Calculated properties

According to PBE, AlBP₂ (Pm) has a shortest distance from B to its first shell of neighbours of 1.964 Å and a longest distance from B to its first shell of neighbours of 2.214 Å.